First-principles data

Ge3TaSb23Se43 (R3) / r2SCAN+rVV10 / computed band gap of a free layer 0.92 eV